Calculated properties

Q: What does r2SCAN meta-GGA give for the (001) K2SCl6 surface (space group #12) (t_film = 11.1 Å)?
A: The mean NN distance is 2.544 Å, the slab thickness between the outermost nuclei is 8.342 Å and the closest atom–atom distance is 2.302 Å.

Task: estimate the r2SCAN meta-GGA result for the (010) Mg2Pt3Pd8 surface (space group #2) (t_film = 17.7 Å).
Answer: mean NN distance 2.719 Å, slab thickness between the outermost nuclei 17.03 Å and closest atom–atom distance 2.654 Å

Q: What does HSE06 hybrid DFT give for the (100) surface of Mg3ZnO4 (space group Imm2) (3.5 Å film)?
A: The mean NN distance is 1.933 Å, the slab thickness between the outermost nuclei is 1.919 Å and the closest atom–atom distance is 1.921 Å.

Q: What does r2SCAN meta-GGA give for the (001) surface of Tl2CdGeSe4 (space group I-42m) (13.4 Å film)?
A: The mean NN distance is 2.632 Å, the slab thickness between the outermost nuclei is 13.07 Å and the closest atom–atom distance is 2.330 Å.

Q: What does DFT (PBEsol) give for the (100) BaUTe4 surface (space group #12) (t_film = 12.3 Å)?
A: The mean NN distance is 3.055 Å, the slab thickness between the outermost nuclei is 10.04 Å and the closest atom–atom distance is 2.844 Å.

Task: estimate the DFT (PBEsol) result for the (100) surface of GdZnAsO (space group P4/nmm) (5.9 Å film).
Answer: mean NN distance 2.302 Å, slab thickness between the outermost nuclei 4.402 Å and closest atom–atom distance 2.143 Å

Q: What does r2SCAN meta-GGA give for the (110) surface of Ba3Ga4Si2 (space group C2/m) (4.0 Å film)?
A: The mean NN distance is 2.660 Å, the slab thickness between the outermost nuclei is 3.014 Å and the closest atom–atom distance is 2.306 Å.

Q: What does r2SCAN meta-GGA give for the (11-20) Ti4AlSnC2 surface (space group #187) (t_film = 7.7 Å)?
A: The mean NN distance is 2.234 Å, the slab thickness between the outermost nuclei is 6.786 Å and the closest atom–atom distance is 2.001 Å.

Q: What does r2SCAN meta-GGA give for the (010) NaMn3O6 surface (space group #12) (t_film = 16.9 Å)?
A: The mean NN distance is 1.936 Å, the slab thickness between the outermost nuclei is 15.51 Å and the closest atom–atom distance is 1.824 Å.

Task: estimate the r2SCAN meta-GGA result for the (100) SrTaIr2Al surface (space group #119) (t_film = 6.3 Å).
Answer: mean NN distance 2.645 Å, slab thickness between the outermost nuclei 4.216 Å and closest atom–atom distance 2.464 Å

Task: estimate the rev-vdW-DF2 result for a sheet of GeP (space group P-3m1) (4 layers).
Answer: mean NN distance 2.372 Å, geometric thickness (center to center of the outermost atoms) 25.51 Å and average spacing between neighboring layers 6.975 Å

Q: What does DFT (PBEsol) give for a (101) thin film of TiAg (around 14 angstroms thick, outermost silver swapped out for copper)?
A: The mean NN distance is 2.722 Å, the geometric thickness (center to center of the outermost atoms) is 12.24 Å and the distance from a substituent to the closest unsubstituted atom of the slab is 2.599 Å.

Q: What does HSE06 hybrid DFT give for the (010) In2Al2AsSb3 surface (space group #1) (t_film = 6.6 Å)?
A: The mean NN distance is 2.611 Å, the slab thickness between the outermost nuclei is 5.138 Å and the closest atom–atom distance is 2.464 Å.

Task: estimate the HSE06+D3 result for a two-dimensional structure of Mo2S2SeTe (space group #12) (N = 3 layers).
Answer: mean NN distance 2.451 Å, geometric thickness (center to center of the outermost atoms) 17.05 Å and average spacing between neighboring layers 6.714 Å

Task: estimate the HSE06 hybrid DFT result for the (100) BeZnSn2As4 surface (space group #82) (t_film = 8.6 Å).
Answer: mean NN distance 2.414 Å, slab thickness between the outermost nuclei 8.487 Å and closest atom–atom distance 2.262 Å

Task: estimate the r2SCAN meta-GGA result for the (0001) CaPd3Au2 surface (space group #166) (t_film = 14.0 Å).
Answer: mean NN distance 2.814 Å, slab thickness between the outermost nuclei 12.68 Å and closest atom–atom distance 2.781 Å

Task: estimate the rev-vdW-DF2 result for a sheet of NaOsOCl4 (space group C2/m) (2 layers).
Answer: mean NN distance 2.299 Å, geometric thickness (center to center of the outermost atoms) 9.134 Å and average spacing between neighboring layers 5.820 Å

Task: estimate the DFT (PBEsol) result for a (010) thin film of CaNiAl (thickness ≈ 8 Å, indices referred to the ordered cell, Pt substituted for the outermost Ni).
Answer: mean NN distance 2.590 Å, geometric thickness (center to center of the outermost atoms) 6.584 Å and distance from a substituent to the closest unsubstituted atom of the slab 2.436 Å

Q: What does r2SCAN meta-GGA give for the (001) surface of NiVO4 (space group C2/m) (18.0 Å film)?
A: The mean NN distance is 1.759 Å, the slab thickness between the outermost nuclei is 16.82 Å and the closest atom–atom distance is 1.620 Å.

Task: estimate the r2SCAN meta-GGA result for the (010) surface of PtNi5Al6 (space group Cmmm) (12.3 Å film).
Answer: mean NN distance 2.461 Å, slab thickness between the outermost nuclei 10.49 Å and closest atom–atom distance 2.381 Å

Task: estimate the r2SCAN meta-GGA result for the (100) surface of TaNiGe (space group Pnma) (9.3 Å film).
Answer: mean NN distance 2.428 Å, slab thickness between the outermost nuclei 9.086 Å and closest atom–atom distance 2.274 Å

Q: What does r2SCAN meta-GGA give for the (110) YHfCu4 surface (space group #123) (t_film = 9.4 Å)?
A: The mean NN distance is 2.617 Å, the slab thickness between the outermost nuclei is 7.830 Å and the closest atom–atom distance is 2.492 Å.

Q: What does r2SCAN meta-GGA give for the (11-20) Cs2AgAuTe2 surface (space group #187) (t_film = 7.1 Å)?
A: The mean NN distance is 3.004 Å, the slab thickness between the outermost nuclei is 5.197 Å and the closest atom–atom distance is 2.619 Å.

Task: estimate the DFT (PBEsol) result for the (11-20) Al4NP3 surface (space group #160) (t_film = 7.4 Å).
Answer: mean NN distance 2.152 Å, slab thickness between the outermost nuclei 6.297 Å and closest atom–atom distance 1.815 Å